Computed values

Q: What does r2SCAN+rVV10 give for Bi substituting for Zr in Co2ZrSi2 (I4/mmm) (1 in 5)?
A: The substitution energy is 5.03 eV.